Formula  Symmetry  Method  Result
Nb₂W₅  #166  PBEsol  mean atomic volume 16.1 Å³ per atom
Na₃Ta₂BiO₉  #164  PBEsol  electron band mass 0.46 mₑ
Sr₂HfAlO₆  #225  TM  mean atomic volume 12.3 Å³ per atom
Fr₂Ag₃I₂Br₃  #12  HSE06  theoretical energy band gap 3.39 eV